Calculated properties

| Crystal | Space group | Case | Theory | Remark | Result |
|---|---|---|---|---|---|
| InAuSb$_2$ | Pmm2 | - | PBEsol+SOC | doubtful: the cells may differ in a second way, such as a distortion that only some of them made, so their differences needn't come from the stated change | DOS within ~0.2 eV of E$_F$ 0.420 states/eV per atom; mean carrier speed at the Fermi energy 9.242 10⁵ m/s |
| Zr$_3$HfCu$_2$ | P4/mmm | - | DFT-r2SCAN | - | DOS within ~0.2 eV of E$_F$ 1.056 states/eV per atom; orientationally averaged unscreened plasma frequency 3.442 eV; ω$_p$ (basal plane) 3.619 eV; ħω_p,c 3.057 eV; direction-averaged ρλ 13.98 10⁻¹⁶ Ω m²; resistivity–mean free path product in the basal plane 11.82 10⁻¹⁶ Ω m² |
| Ta$_3$W$_2$Co | P4/mmm | on the lattice of Ta3W2Mo | WC | - | DOS within ~0.2 eV of E$_F$ 0.877 states/eV per atom |
| Ti$_5$VNiPd | Pmm2 | - | DFT-PBEsol | - | DOS within ~0.2 eV of E$_F$ 1.112 states/eV per atom |
| Hf$_2$NbS$_3$Te$_3$ | P3m1 | - | DFT (LDA) | - | DOS within ~0.2 eV of E$_F$ 0.542 states/eV per atom |
| HfZrCuZn | P4mm | on the lattice of HfZrPdZn | optB88-vdW | - | DOS within ~0.2 eV of E$_F$ 1.171 states/eV per atom; mean carrier speed at the Fermi energy 2.041 10⁵ m/s |
| BaAlCuAs$_2$ | I$\bar{4}$m2 | - | DFT-PBEsol | - | DOS within ~0.2 eV of E$_F$ 0.121 states/eV per atom; Hill shear modulus 30.50 GPa; modulus of elasticity (Hill average) 78.82 GPa; stiffness matrix element C11 138.1 GPa; stiffness matrix element C12 24.61 GPa; stiffness matrix element C13 36.09 GPa |
| SrAg$_4$In | F$\bar{4}$3m | - | rSCAN | - | DOS within ~0.2 eV of E$_F$ 0.418 states/eV per atom |
| V$_3$WSi$_2$ | Fmm2 | - | DFT-PBEsol | - | DOS within ~0.2 eV of E$_F$ 1.026 states/eV per atom; Hill shear modulus 114.0 GPa; modulus of elasticity (Hill average) 292.4 GPa; orientationally averaged unscreened plasma frequency 3.583 eV; direction-averaged ρλ 10.00 10⁻¹⁶ Ω m²; Poisson's ratio ν$_H$ in the Hill approximation 0.282 |
| Zr2Ag3 | I4/mmm | - | DFT (LDA) | - | DOS within ~0.2 eV of E$_F$ 0.951 states/eV per atom |
| WRu | Pmma | on the lattice of WPt | DFT-PBEsol | - | DOS within ~0.2 eV of E$_F$ 1.237 states/eV per atom; mean carrier speed at the Fermi energy 3.478 10⁵ m/s |
| Ba$_2$Cu$_3$P | Pmm2 | - | DFT-PBEsol | - | DOS within ~0.2 eV of E$_F$ 0.413 states/eV per atom; Hill shear modulus 25.37 GPa; modulus of elasticity (Hill average) 65.71 GPa; orientationally averaged unscreened plasma frequency 3.351 eV; direction-averaged ρλ 22.18 10⁻¹⁶ Ω m²; Poisson's ratio ν$_H$ in the Hill approximation 0.295 |
| Ga$_3$PSb$_2$ | P3m1 | at 1 GPa | DFT-r2SCAN | - | DOS within ~0.2 eV of E$_F$ 0.028 states/eV per atom |
| SrLuZn2Si2 | P-3m1 | - | MS2 | - | DOS within ~0.2 eV of E$_F$ 0.453 states/eV per atom |
| Y$_2$RhNi | P4/mmm | - | MS-PBEl | doubtful | DOS within ~0.2 eV of E$_F$ 0.539 states/eV per atom |
| Ti$_4$PdAg$_3$ | P4/mmm | on the lattice of Sc4PdAg3 | DFT (LDA) | - | DOS within ~0.2 eV of E$_F$ 1.595 states/eV per atom; spin polarization around the Fermi energy 2.33 %; largest atomic spin magnetic moment 0.643 μB |
| Ga$_4$NPAs$_2$ | Amm2 | - | DFT (LDA) | - | DOS within ~0.2 eV of E$_F$ 0.107 states/eV per atom |
| Hf$_3$CO$_2$ | Immm | -2% biaxial strain in the (001) plane | HISS+SOC | - | DOS within ~0.2 eV of E$_F$ 0.199 states/eV per atom; strain energy per atom 13.81 meV/atom; mean in-plane normal stress in the tension-positive convention -9.065 GPa |
| Si$_2$CGe | P6$_3$mc | -2.25% biaxial strain in the (0001) plane, other dimensions held | DFT-r2SCAN | - | DOS within ~0.2 eV of E$_F$ 0.177 states/eV per atom; strain energy per atom 12.68 meV/atom; mean in-plane normal stress in the tension-positive convention -6.308 GPa |
| NaMgAgF6 | P312 | - | DFT-r2SCAN | doubtful: a missing or small moment may come from starting with too little spin, or none | DOS within ~0.2 eV of E$_F$ 1.127 states/eV per atom |
| SrMgTiPt$_2$ | I$\bar{4}$m2 | - | DFT-HSE06 | - | DOS within ~0.2 eV of E$_F$ 0.587 states/eV per atom; Hill shear modulus 29.53 GPa; modulus of elasticity (Hill average) 79.99 GPa; stiffness matrix element C11 126.2 GPa; stiffness matrix element C12 66.88 GPa; stiffness matrix element C13 75.04 GPa |
| VTi$_2$Se$_4$Te$_2$ | C2/m | - | DFT (LDA) | - | DOS within ~0.2 eV of E$_F$ 0.641 states/eV per atom; spin polarization around the Fermi energy 38.82 %; largest atomic spin magnetic moment 0.948 μB |
| Ti$_4$AuZn | P4/mmm | - | optB88-vdW | - | DOS within ~0.2 eV of E$_F$ 0.749 states/eV per atom |
| ZrZnSb$_2$ | Amm2 | - | DFT-HSE06 | - | DOS within ~0.2 eV of E$_F$ 0.481 states/eV per atom |
| DyCuP2 | I-4m2 | - | DFT-HSE06 | - | DOS within ~0.2 eV of E$_F$ 0.199 states/eV per atom; spin polarization around the Fermi energy -0.32 %; largest atomic spin magnetic moment 5.031 μB |
| SrNiRuGe2 | I-4m2 | -3% biaxial strain in the (001) plane | DFT-PBEsol | - | DOS within ~0.2 eV of E$_F$ 0.364 states/eV per atom; strain energy per atom 17.83 meV/atom; mean in-plane normal stress in the tension-positive convention -5.165 GPa |
| CaCuPtSi2 | I-4m2 | - | DFT-PBEsol | - | DOS within ~0.2 eV of E$_F$ 0.449 states/eV per atom |
| ZrCoNiSi2 | I-4m2 | +2% uniaxial strain along [001] | DFT-r2SCAN | - | DOS within ~0.2 eV of E$_F$ 0.412 states/eV per atom; spin polarization around the Fermi energy 6.55 %; largest atomic spin magnetic moment 0.955 μB; strain energy per atom 3.758 meV/atom; stress along the uniaxial loading direction (positive for tension) 4.344 GPa |
| In3NAs2 | P3m1 | -2% biaxial strain in the (10-10) plane | DFT-PBEsol | - | DOS within ~0.2 eV of E$_F$ 0.116 states/eV per atom; strain energy per atom 6.294 meV/atom; mean in-plane normal stress in the tension-positive convention -2.156 GPa |
| VSn2S5Se | P3m1 | - | DFT-PBEsol | - | DOS within ~0.2 eV of E$_F$ 0.305 states/eV per atom; spin polarization around the Fermi energy 86.17 %; largest atomic spin magnetic moment 1.542 μB |
| BaPdZn$_2$ | R$\bar{3}$m | +2.4% biaxial strain in the (0001) plane | DFT-HSE06 | - | DOS within ~0.2 eV of E$_F$ 0.476 states/eV per atom; mean carrier speed at the Fermi energy 6.174 10⁵ m/s; strain energy per atom 10.93 meV/atom; mean in-plane normal stress in the tension-positive convention 2.922 GPa |
| L12 NbIr$_3$ | - | +1% uniaxial strain along [110] | DFT (LDA) | - | DOS within ~0.2 eV of E$_F$ 0.401 states/eV per atom; mean carrier speed at the Fermi energy 6.186 10⁵ m/s; strain energy per atom 2.759 meV/atom; stress along the uniaxial loading direction (positive for tension) 5.866 GPa |